Simulation summary

Sr2Ag6InGa (C2/m) by DFT-r2SCAN → intraband plasma frequency 3.85 eV, rms band velocity at the Fermi level 6.70 ×10⁵ m/s, product of resistivity and mean free path 23.6 ×10⁻¹⁶ Ω m², min. plasma freq. 3.63 eV, plasma frequency along the direction where it is highest 4.19 eV, resistivity–mean free path product along the best axis 20.1 ×10⁻¹⁶ Ω m²